First-principles data

With WC, we obtain for As1 In3 P2 (Pm) a calculated largest eigenvalue gap in the neighborhood of the Fermi level of 0.215 eV and a calculated energy of the lowest unoccupied state relative to the highest occupied state of 0.215 eV.

Calculations on a sheet of Bi2Sb2S3Te3 (P2/m) (1 layer) with r²SCAN+D4 yield a calculated energy band gap of 0.35 eV.